SnS-type monolayer of SnGeTe₂ (Ge and Te above, Sn and Te below), diagonal polar variant, own equilibrium lattice constants by PBEsol (remark: not checked against measurements) → energy relative to the polar phase 4.94 meV per 4-atom cell
wurtzite AlN [P63mc], Sb on Al's site, neutral by HSE06 (partly with r²SCAN force constants) + T-matrix (remark: not checked against measurements) → lowest phonon resonance frequency (sharp or broad resonance) in the scattering phase shifts 2.7 THz